YMnAl [Pnma]
functional: r2SCAN
total magnetic moment per atom: 0.0 μB/atom

Y<sub>5</sub>Co<sub>2</sub>Bi [I4/mcm]
functional: r2SCAN
total magnetic moment per atom: 0.0 μB/atom